DFT results

The (010) surface of NbPtGe (Pnma) (7.9 Å film) was studied in r2SCAN+SOC, where its vacuum work function equals 4.49 eV.
The (11-20) surface of CoPt2Cu2 (R3m) (6.7 Å film) was studied in r2SCAN, where its vacuum work function equals 4.67 eV.